| compound | space group | case | method | computed electronic band gap [eV] |
|---|---|---|---|---|
| RhWTi2 (1 1 0) | P4/mmm | d_slab = 8.7 Å | DFT-HSE06 | 0.0 |
| In3Co3Ni4 | P2/m | - | DFT-HSE06 | 0.0 |
| WMo4S4Se6 | Cm | sheet, 1 layer | DFT-r2SCAN | 1.7 |
| AgScGe (11-20) | P-6m2 | d_slab = 10.8 Å | r2SCAN+SOC | 0.0 |